Calculated properties

F-terminated β-Ga2O3(010) (11.6 F/nm²), top Ga atom (originally bonded to 3 F and 2 O) carrying 3 CH3COO (the surface has 3 F fewer), cell area 1.37 nm² by r2SCAN+rVV10 (remark: a state may be metastable; the surface is metastable, as it has a lower form) → Bader charge q of the gallium atom 2.11 e, total Bader charge of the ligands -1.91 e, displacement of the Ga atom toward the vacuum 0.22 angstrom, smallest bond length linking the gallium atom to the surface 1.88 angstrom, number of surface bonds retained by the Ga atom 3
surface reaction HfNF_ads → HfF_ads + N_ads on HfN(100) terminated by both Hf and N atoms by rev-vdW-DF2 (remark: this method missed its lab check; the saddle has no imaginary mode on a rigid slab; the program warned about an electronic state) → activation barrier relative to the adsorbed reactant 3.17 eV
HfCl4 adsorbed on InP(100)-(2×2), ending in P dimers with one H each, coverage 0.72 per nm², intact by ωB97M-V//r2SCAN+rVV10 (remark: not checked against measurements) → adsorption energy (negative if bound) -1.38 eV
3C-SiC (F-43m) with As on 1.56% of the C sites (7.6×10²⁰ cm⁻³), periodic array of neutral dopants, at the undoped r2SCAN lattice, no spin-orbit coupling by HSE06 on r2SCAN geometries (remark: this method missed its lab check; the Fermi level is uncertain) → Fermi level position above the VBM 2.508 eV
PtAl2 (platinum dialuminide) (space group Fm-3m), cleavage along the (100) plane, cubic fluorite, opposite faces terminated by Pt and Al respectively, layer spacing 1.47 Å at the cleavage plane by RPBE on rescaled r2SCAN geometries (remark: not checked against measurements) → Griffith work of fracture after relaxation in a 1×1 in-plane cell (both fracture surfaces together) 3.04 J m-2, unrelaxed work of separation (both surfaces combined) 3.18 J m-2, σ_max of the rigid traction–separation curve (estimated at the r²SCAN peak position) 19.4 GPa
amorphous Si3N4 surface with 4.3 NH2 and 4.3 NH groups per nm², Si atom (bonded to 2 H and 2 Cl, and to N of the surface) of intact adsorbed SiH2Cl2, areal coverage of 0.86 per square nanometer by r2SCAN ΔSCF on r2SCAN+rVV10 geometries (remark: its lab check passed, but had no case like this; one small patch, and a learned potential made the glass; the surface is metastable, as it has a lower form) → Si 2p3/2 binding energy (referenced to the vacuum level of the adsorbate-free surface, calibrated to one measured line) 105.91 eV, ΔEB(Si 2p3/2) relative to the substrate line 0.68 eV, initial-state part of BE(Si 2p3/2) − BE(substrate Si 2p3/2) 0.46 eV, final-state component of the Si 2p3/2 CLS (referenced to the substrate line) 0.22 eV
amorphous 5:1:3 indium-gallium-zinc oxide, O atom (neighbours Zn at 1.88 Å (which has 3 O), Zn at 2.05 Å (5 O), In at 2.07 Å (4 O); H at 2.26 Å; 2.26 Å from the defect) at an O vacancy holding one H (charge -1; as H on metal; the missing O was bonded to 1 Ga and 2 Zn; nearest metals In at 1.6 Å, In at 1.8 Å, Zn at 1.9 Å, Zn at 3.5 Å and In at 3.6 Å) by HSE06 ΔSCF on r2SCAN geometries (remark: not checked against measurements; a learned potential made the glass; it may ionize in a larger cell; metals trap two of the electrons, and in HSE06 such forms are almost never as stable as charge +1; without the cell's charged background, about 0.2 eV higher per unit of positive charge) → O 1s core-level shift (CLS) from the mean O binding energy in the pristine film -1.54 eV
Mg-Hf co-doped wurtzite AlN with 8.33% Mg and 8.33% Hf on the cation sites, zero stress, one Al40Mg4Hf4N48 special quasirandom structure (SQS) by LDA → open-circuit longitudinal sound velocity along the c axis 8.97 km/s
the reaction CH2CCHCH* + O* → CHCHCCH* + OH* on Ru(10-15) by RPBE//rev-vdW-DF2 → activation barrier with respect to the separately adsorbed reactants 1.34 eV
the reaction Mo((CH3)3CN)2(N(CH3)2)2(g) → Mo(s) + (CH3)3CNH2(g) + CH3C(CH2)CH3(g) + 2 CH3NCH2(g) + 1/2 H2(g) + 1/2 N2(g) by optB88-vdW//rev-vdW-DF2 (remark: this method missed its lab check, putting depositions too far uphill) → ΔE_elec of reaction 2.62 eV, Gibbs free energy change at 200 °C for gaseous reactants and products each at 1 bar -0.66 eV, Gibbs free energy change at 300 °C for gaseous reactants and products each at 1 bar -1.26 eV, Gibbs free energy change at 400 °C for gaseous reactants and products each at 1 bar -1.87 eV
InGaZnO4 (IGZO) (space group P2/m), pair made of an O vacancy and Mg at the Zn position, cation-ordered model, O sublattice site surrounded by 3 In + 1 Zn at 2.12 Å on average, spin moment 1 μB at charge +1 and 0 μB at charge 0, higher-energy local minimum at charge 0 by DD-r2SCAN (remark: one charge is never the lowest (negative U); the pair isn't bound at some charges; such values missed their lab check) → PL FWHM (0 K, hole capture, initial charge 0) 0.45 eV
rutile germania, In at the Ge position by DD-RSH-CAM → dNN(In–O) at q = 0 2.02 angstrom, off-center distance of the In dopant, charge state 0 0.11 angstrom, dNN(In–O) at q = -1 2.06 angstrom, off-center distance of the In dopant, charge state -1 0.00 angstrom